Computed values

- (01-15)-oriented Ge3Ir5 surface (R-3m): DFT (r2SCAN) γ_surf 1.77 J m-2
- (111)-oriented Al3O7P surface (C2): DFT (r2SCAN) γ_surf 1.25 J m-2
- (11-1)-oriented B2Pd5 surface (C2/c): DFT (r2SCAN) γ_surf 1.62 J m-2
- (0001)-oriented Au2Ca2ClO4Y surface (P-3m1): DFT (r2SCAN) γ_surf 0.61 J m-2
- (104)-oriented AlFeRuV surface (P4/nmm): DFT (r2SCAN) γ_surf 2.59 J m-2
- (110)-oriented Ga9Rh3Sc2 surface (C2/c): DFT (r2SCAN) γ_surf 1.43 J m-2
- (211)-oriented cubic perovskite KNbO3 surface: DFT (r2SCAN) γ_surf 0.84 J m-2
- BaPdSe2 (Cmcm), (130) surface: DFT (r2SCAN) γ_surf 0.48 J m-2
- (001)-oriented Al2GeO5 surface (P-1): DFT (r2SCAN) γ_surf 1.72 J m-2
- (101)-oriented Ni4Rh surface (I4/m): DFT (r2SCAN) γ_surf 2.52 J m-2
- (102)-oriented BeMgTe2 surface (I-42d): DFT (r2SCAN) γ_surf 0.37 J m-2
- (001)-oriented Ba3Cl2Lu2O5 surface (I4/mmm): DFT (r2SCAN) γ_surf 0.16 J m-2